Calculated properties

According to r2SCAN+rVV10 shifted to the HSE06 gap, Rb2Sc2ZrTe6 (rubidium scandium zirconium telluride) [C2/m] has a computed absorption onset energy minus bandgap of 0.54 eV, a direct absorption onset at α = 10 μm⁻¹ of 1.66 eV, an α at 589 nm (direct transitions only) of 16 per μm and an ideal solar conversion efficiency of a 0.5 micron thick PV cell without phonon-assisted absorption of 17.8 %.
At the r2SCAN+rVV10 level, Na2DyBiSe4 (sodium dysprosium bismuth selenide) [P2/m] shows an electron DOS effective mass of 0.60 m0, an effective DOS Nc (T = 300 K) of 1.2e+19 per cm³, an energy separation to the next conduction band of 0.56 eV, a hole effective mass mh* of 0.53 m0, a mdh* of 0.70 m0 and an effective DOS Nv (T = 300 K) of 1.5e+19 per cm³.
At the r²SCAN level, Zr3Co2Ge4 [C2/m] shows a computed bandgap energy of 0.00 eV.
According to r²SCAN, Hf2Ti3TaN6 (hafnium titanium tantalum nitride) [C2/m] (remark: metallic, and in good metals electrons carry most of the heat) has a ratio of bulk modulus to shear modulus of 1.70, a longitudinal speed of sound of 7.08 km s⁻¹, a transverse sound velocity of 4.06 km s⁻¹, a vm of 4.51 km s⁻¹, a Debye temperature TD of 615 K and a minimum lattice thermal conductivity κ_min of 1.8 W/m-K.
According to HSE06, NaFeAlH6 [P312] has a computed direct band gap of 3.51 eV and a computed Eg^SOC of 3.46 eV.
At the HSE06 level, Ba3Bi2O6 (barium bismuth oxide) [I4/mmm] shows a computed bandgap energy of 1.09 eV.
According to r²SCAN, the Sc-Co-Ni compound Sc3CoNi2 [P4/mmm] has a modulus of rigidity (G) of 57.0 GPa, an elastic modulus of 146 GPa, a transverse contraction ratio of 0.28, a mass density of 5.52 g/cc, a bulk modulus of 110 GPa and a universal anisotropy index A^U of 0.02.
According to r2SCAN+rVV10, CsK2CdCl5 (cesium potassium cadmium chloride) [Immm] has a computed direct band gap of 4.33 eV.
At the r²SCAN level, the 99Ru Mössbauer spectrum of NiRuAs [F-43m] shows a chemical isomer shift of Ru relative to ruthenium metal of -0.57 mm/s and a Ru quadrupole interaction eQV_zz of 0.00 mm/s.
According to r²SCAN, the Fe-Rh-Ir compound Fe4Rh2Ir3 [C2/m] has a Fe 3d PDOS at EF (states/eV/Fe atom) of 0.43, a Rh 4d PDOS at EF (states/eV/Rh atom) of 0.61 and an Ir 5d PDOS at EF (states/eV/Ir atom) of 0.64.
At the r2SCAN+U+rVV10 level, WICl3 [C2/m] shows an electron effective mass me* at 10° from the (001) normal of 2.1 m0 and an electron effective mass along the b axis of 4.6 m0.
At the r²SCAN level, the Nb-Ir-Ga compound NbIr3Ga2 [P4/mmm] shows a computed Eg^SOC of 0.00 eV.
According to r²SCAN, CsKPbF6 (cesium potassium lead fluoride) [P312] has a me* (∥ ab) of 1.6 m0 and an electron effective mass along [001] of 1.6 m0.
According to r2SCAN+rVV10, Fr2LiLaI6 [Fm-3m] has a francium electric field gradient (Vzz) of 0.00 ×10²¹ V/m², a lithium electric field gradient (Vzz) of 0.00 ×10²¹ V/m², a lanthanum electric field gradient (Vzz) of 0.00 ×10²¹ V/m², an iodine electric field gradient (Vzz) of 10.3 ×10²¹ V/m², a quadrupole asymmetry parameter for iodine of 0.00 and a magnitude of the I quadrupole coupling constant of 172 MHz.
At the r2SCAN+rVV10 level, the Ga-Sn-Bi compound GaSn2Bi [P4/mmm] shows a Ga 4s PDOS at EF (states/eV/Ga atom) of 0.11, a Ga 4p PDOS at EF (states/eV/Ga atom) of 0.20, a Sn 5s PDOS at EF (states/eV/Sn atom) of 0.065, a Sn 5p PDOS at EF (states/eV/Sn atom) of 0.35, a Bi 6s PDOS at EF (states/eV/Bi atom) of 0.032 and a Bi 6p PDOS at EF (states/eV/Bi atom) of 0.45.
At the r2SCAN+U level, SrNbV2O8 (strontium niobium vanadium oxide) [P-3m1] shows a d ln M/d ln V of 0.33 and a bulk modulus of 75.2 GPa.
At the r2SCAN+rVV10 shifted to the HSE06 gap level, K2ThP2 (potassium thorium phosphide) [P-3m1] shows a computed absorption onset energy minus bandgap of 0.19 eV, a direct absorption onset at α = 10 μm⁻¹ of 2.03 eV, an α at 589 nm (direct transitions only) of 16 per μm and an ideal solar conversion efficiency of a 0.5 micron thick PV cell without phonon-assisted absorption of 21.3 %.
According to r2SCAN+rVV10, the Rb-Eu-Bi compound RbEuBi [P4/nmm] has an effective mass of electrons of 0.31 m0.
According to r2SCAN+rVV10, HfCl4 [P2/c] has a 5d-projected electron count per Hf site in the occupied bands of 2.4, a 3p-projected electron count per Cl site in the occupied bands of 5.3 and an occupied Cl 3p band centre relative to the VBM of -1.59 eV.
According to r2SCAN+rVV10, Fr3Rb2AuSb2 (francium rubidium gold antimonide) [R-3m] has a 5p-projected electron count per Sb site in the occupied bands of 4.6 and an occupied Sb 5p band centre relative to the VBM of -0.80 eV.
At the r2SCAN+rVV10 level, Pt2Se3 (platinum selenide) [R-3m] shows an elastic modulus c11 of 177 GPa, an elastic modulus c12 of 64.4 GPa, an elastic modulus c13 of 35.9 GPa, an elastic modulus c33 of 44.7 GPa, an elastic modulus c44 of 29.5 GPa and an elastic modulus c14 of 16.0 GPa.
At the r²SCAN level, Sc2Pd2Au [P4/mbm] shows an electronic density of states at the Fermi level N(EF) of 0.72 per eV per atom.
According to r2SCAN+rVV10, Na3Ce2ThSe6 [C2/m] has a V/N of 27.1 Å³/atom.
According to r2SCAN+rVV10, C18H13N3 [P-1] has a Bader partial charge averaged over C sites of 0.17 e, a Bader partial charge averaged over H sites of 0.06 e and a Bader partial charge averaged over N sites of -1.28 e.
At the r2SCAN+rVV10 shifted to the HSE06 gap level, RbNpS2 [R-3m] shows a computed absorption onset energy minus bandgap of 0.36 eV, a direct absorption onset at α = 10 μm⁻¹ of 1.70 eV and an ideal solar conversion efficiency of a 0.5 micron thick PV cell without phonon-assisted absorption of 22.3 %.
At the r²SCAN level, the Ba-Ca-Pd-In compound BaCaPd2In4 [Amm2] shows a V/N of 24.7 Å³/atom.
According to r2SCAN+rVV10, NaHf2Te4 (sodium hafnium telluride) [P2/m] has a σ_abs/V for a small spherical nanoparticle in water at λ = 400–700 nm of 17 μm²/μm³ and a σ_abs/V for a small spherical nanoparticle in water at λ = 700–1350 nm of 4.9 μm²/μm³.
According to r2SCAN+rVV10, TlPuSn2Br8 (thallium plutonium tin bromide) [P2/m] has a μ0M of 0.14 T.
At the r²SCAN level, Ni8GaSi2 (nickel gallium silicide) [C2/m] shows an elastic modulus c44 of 106 GPa, an elastic modulus c55 of 26.8 GPa, an elastic modulus c66 of 108 GPa, an elastic modulus c15 of -3.9 GPa, an elastic modulus c25 of 30.6 GPa and an elastic modulus c35 of 10.7 GPa.
According to r2SCAN+rVV10, Ba3AsI2 [C2/m] has an enthalpy of formation of -1.72 eV per atom.
At the r²SCAN level, the La-Zn-Ga compound La3Zn2Ga4 [C2/m] shows an interband contribution to ε2 at 3 eV of 11 and an interband contribution to ε2 at 5 eV of 10.
At the r²SCAN level, the In-Ga-Sn compound In3GaSn4 [P4/mmm] shows a computed bandgap energy of 0.00 eV.